Simulation summary

DFT-r2SCAN predicts that wolframite-type ScTaO$_4$ has an energy given off on taking up solid Si of 0.74 eV per Si atom and a mass that the first step takes up as Si of 17.9 %.

r²SCAN+U predicts that ilmenite-type ZnTiO$_3$ (R-3) (species: Si, start: crystal) (remark: the crystal is unstable) has an energy given off on taking up solid Si of 2.75 eV per Si atom.

DFT-r2SCAN predicts that triclinic magnesium zinc titanium oxide (MgZnTi$_2$O$_6$) (P-1) (remark: the crystal is unstable) has an energy given off on taking up solid Si of 2.51 eV per Si atom.

DFT-r2SCAN gives corundum-type Mg$_4$Ta$_2$O$_9$ an energy given off on taking up solid Si of 0.94 eV per Si atom and a mass that the first step takes up as Si of 12.9 %.

DFT-r2SCAN gives antiferrodistortive SrTiO$_3$ an energy given off on taking up solid Si of 0.34 eV per Si atom and a mass that the first step takes up as Si of 30.6 %.

DFT-r2SCAN predicts that brookite TiO$_2$ (Pbca) has an energy given off on taking up solid Si of 1.03 eV per Si atom and a mass that the first step takes up as Si of 5.3 %.